Compound, Space group, System, Functional, Remark, Result, experiment
Ti2RuPdGa2, P-6m2, at 12 GPa, DFT (r2SCAN), -, density of states within about 0.2 eV of the Fermi level 0.501 states/eV per atom, -
Al1 Ni2 Ta1, #225, -, WC, -, density of states within about 0.2 eV of the Fermi level 0.583 states/eV per atom; mean Fermi velocity 3.643 10⁵ m/s, -
Hf2CrMn3, R-3m, -0.75% uniaxial strain along [1-100], DFT (r2SCAN), doubtful, "density of states within about 0.2 eV of the Fermi level 0.610 states/eV per atom; spin polarisation near the Fermi level 3.15 %; largest spin moment on one atom 2.721 μB; energy relative to the unstrained cell 0.586 meV/atom; uniaxial stress, positive in tension -1.660 GPa", -
Au1 Pd3, #139, at 4 GPa, hybrid DFT (HSE06), -, density of states within about 0.2 eV of the Fermi level 0.898 states/eV per atom; mean Fermi velocity 4.121 10⁵ m/s, -
Ga1 In1 Sc1 Y1, #216, -, rev-vdW-DF2, -, density of states within about 0.2 eV of the Fermi level 0.559 states/eV per atom; mean Fermi velocity 3.826 10⁵ m/s, -
RuRhZnSn, F-43m, -, DFT (r2SCAN), -, density of states within about 0.2 eV of the Fermi level 0.286 states/eV per atom; mean Fermi velocity 7.894 10⁵ m/s, -
Ca1 Ga1 Mg1 Zn2, #119, -, SG4, -, density of states within about 0.2 eV of the Fermi level 0.471 states/eV per atom, -
Al1 Sr1, #166, -, DFT (r2SCAN), -, "density of states within about 0.2 eV of the Fermi level 0.504 states/eV per atom; mean Fermi velocity 3.389 10⁵ m/s; Drude plasma energy (mean over directions) 2.076 eV; Drude plasma energy (in the basal plane) 2.359 eV; resistivity times mean free path, ρλ (mean over directions) 51.02 10⁻¹⁶ Ω m²; resistivity times mean free path, ρλ (in the basal plane) 40.97 10⁻¹⁶ Ω m²", -
ErMn2Si2, I4/mmm, -, DFT-PBEsol, -, density of states within about 0.2 eV of the Fermi level 1.869 states/eV per atom; spin polarisation near the Fermi level -72.64 %; largest spin moment on one atom 2.568 μB, ordered moment 8.9 μB (for Er)
Nb6 Ta1 Ti1, #38, keeping the TiTaW6 lattice, DFT (r2SCAN), -, density of states within about 0.2 eV of the Fermi level 1.342 states/eV per atom, -
Co2 Si2 Ti1, #139, -, hybrid DFT (HSE06), -, density of states within about 0.2 eV of the Fermi level 0.347 states/eV per atom; shear modulus (Hill average) 109.4 GPa; Young's modulus (Hill average) 278.6 GPa; elastic constant C11 330.2 GPa; elastic constant C12 142.2 GPa; elastic constant C13 131.2 GPa, -
In1 Pt1 Ti1 Zn1, #216, -, DFT (r2SCAN), -, "density of states within about 0.2 eV of the Fermi level 0.508 states/eV per atom; mean Fermi velocity 3.887 10⁵ m/s; Drude plasma energy (mean over directions) 4.148 eV; resistivity times mean free path, ρλ (mean over directions) 13.77 10⁻¹⁶ Ω m²", -